Simulation summary

Compound, Symmetry, Case, Method, Remark, ΔE_sub [eV]
Ga4Pt4La3, C2/m, "Au on the Pt site (Au_Pt) (6-fold site), 1 out of 12", PET-OMat-S (machine-learned potential), -, 0.88
Ni(dca)2, P4_2/mnm, "Sb on the Ni site (Sb_Ni), 1 out of 4", DFT-r2SCAN, "doubtful: the cells may differ in a second way, such as a distortion that only some of them made, so their differences needn't come from the stated change", 2.94
Al4CuNiRu2, Cm, "Co on the Ni site (Co_Ni), 1 out of 4", r²SCAN+rVV10, doubtful: it includes the strain energy of another functional's geometry, 0.36
Mg3Y3AgCuZn, P3, "Al substituting for Zn, 1 in 6", r²SCAN+SOC, doubtful: it includes the strain energy of another functional's geometry, -0.15
SnZn6Ag6, C2/m, "Mg on the Zn site (Mg_Zn) (site 1 of 2), 1 out of 12", PET-OMAD-S (machine-learned potential), -, -0.03
Al4Zr2C5, R-3m, "Fe substituting for Al (site 2 of 2), 1 in 12", DFT-r2SCAN, -, 2.17
GaCu4La, F-43m, "Zn on the Cu site (Zn_Cu), 1 out of 16", DFT (LDA), doubtful: it includes the strain energy of another functional's geometry, 0.19
PdTi5, Cmmm, "Ta on the Ti site (Ta_Ti) (site 2 of 3), 1 out of 20", DFT-r2SCAN, -, 0.23
cupric molybdate-III, -, "As on the O site (As_O) (next to 1 Mo), 1 out of 16", DFT-r2SCAN, not the ground state, 3.06
L21 AlCu2Ti, -, "Pt on the Al site (Pt_Al), 1 out of 8", DFT-PBEsol, -, -0.43
HgCd5S4Te2, P1, "Cl on the S site (Cl_S) (site 3 of 4), 1 out of 16", r²SCAN+SOC, doubtful: it includes the strain energy of another functional's geometry, 0.24
Ir2Ti3Ge3, P-62m, "Ga on the Ge site (Ga_Ge), 1 out of 9", MS-PBEl, doubtful: it includes the strain energy of another functional's geometry, 0.15